{"formula": "Sc2Ti2S7", "sg": "C2/m", "xc": "revTPSS", "theoretical smallest direct gap [eV]": 0.743}
{"formula": "AlInAsSb", "sg": "R3m", "xc": "PBEsol", "density [g/cm³]": 4.924, "mean distance to the nearest neighbour [Å]": 2.611, "lattice constant a [Å]": 4.306, "lattice constant c [Å]": 21.33, "mean distance from the Al site to its 4 nearest neighbours [Å]": 2.596}